clean amorphous InGaZnO4 surface, surface Ga atom (bonded to 4 O, and to Cl of the adsorbate; 1.9 Å below the adsorbate-free surface's top heavy atom) beside intact adsorbed BCl3, coverage 0.86 per nm² by HSE06 ΔSCF on r2SCAN+rVV10 geometries (remark: its lab check passed, but had no case like this; one small patch, and a learned potential made the glass; partly dissociated, with a bond stretched by over 18%; at best metastable, as a reacted form is lower) → core-level Ga 2p3/2 binding-energy shift (relative to the substrate's own line) 0.64 eV